Calculated properties

With ωB97M-V//PBE0-D3(BJ), we obtain for the gas-phase reaction ZnH(NEtMe) → Zn + HNEtMe (remark: not checked against measurements; spin-contaminated) a Δ‡H at 298 K (one step) of 258.1 kJ/mol, a single-step Gibbs free energy barrier at 298 K and 1 bar of 257 kJ/mol, a single-step Gibbs free energy barrier at 500 K and 1 bar of 256 kJ/mol and a single-step Gibbs free energy barrier at 700 K and 1 bar of 256 kJ/mol.

With transition-state theory on ωB97M-V//r²SCAN+rVV10, we obtain for the reaction O-Hf(C5H5)(NMe2)(OH)* + H2O → O-Hf(C5H5)(OH)2* + HNMe2 (co-reactant's ligand exchange; following O-H* + HfCp(NMe2)3 → O-Hf(C5H5)(NMe2)2* + HNMe2 and then O-Hf(C5H5)(NMe2)2* + H2O → O-Hf(C5H5)(NMe2)(OH)* + HNMe2; the grafted Hf is bonded to one O of the surface) on α-cristobalite SiO2(101) with 4.9 Q3 silanols (single Si-OH) per nm² (surface cell area 1.63 nm²) (remark: r2SCAN+rVV10 missed its lab check on barriers) a log10(k/s⁻¹) from the adsorbed state at 300 °C of 9.3 and a log10(k/s⁻¹) from the adsorbed state at 400 °C of 9.5.

With r²SCAN+rVV10, we obtain for the reaction [C2F3O2]* + HfCl4 → Cl* + [C2F3O2]HfCl3* at a full inhibitor layer of CF3COOH (bound by CF3COOH → C2O2F3* + ½ H2; 6.1 per nm²), less one molecule per cell, on bare Cu(111) (1.48 nm² cell) (remark: not checked against measurements) a reaction energy to the adsorbed products, relative to the separated reactants of -1.18 eV.

Calculations on pseudomorphic Mo/WC(0001) with a clean, W-terminated substrate with rev-vdW-DF2 (remark: the same calculation in r2SCAN+rVV10 missed its lab check on wetting) yield a ΔE_f (ML 1) per atom vs. unstrained bulk metal, negative for wetting of 0.40 eV, a layer 2 addition energy per atom, relative to the equilibrium bulk metal of 0.05 eV, a layer 3 addition energy per atom, relative to the equilibrium bulk metal of 0.32 eV, a first-monolayer wetting energy per unit area relative to the bulk metal (negative = wetting) of 0.88 J/m^2 and an E_b(1 ML) = (E_slab + N E_atom − E_ML/slab)/N of 6.36 eV.